Calculated properties

When Y8Sb3Te4 in C2/m is calculated with r²SCAN+rVV10, the minimum Y–Sb interatomic distance is 3.00 angstrom and the minimum Y–Te interatomic distance is 3.04 angstrom.

When tetragonal Ru-Zn compound RuZn in P4/nmm is calculated with r²SCAN, the minimum Ru–Ru interatomic distance is 2.58 angstrom and the minimum Zn–Zn interatomic distance is 2.62 angstrom.